DFT results

r2SCAN+U predicts that BiWO2 (R-3m) has a volume dependence of the magnetic moment, ∂ln m/∂ln V of 0.18 and a K of 141 GPa.